DFT results

Task: estimate the r2SCAN result for Ba2Al2P2O in I4/mmm.
Answer: V/N 24.1 Å³/atom

Task: estimate the r2SCAN result for ordered Al0.25Ga0.75Sb0.5As0.5 in R3m.
Answer: V/N 25.8 Å³/atom